When an AgInP2Se6 monolayer with the CuInP2S6 prototype structure (paraelectric phase, on the ferroelectric lattice) is calculated with r2SCAN+rVV10 (remark: not checked against measurements; it has no polar well), the energy relative to the polar form is -0.01 meV per 10-atom cell.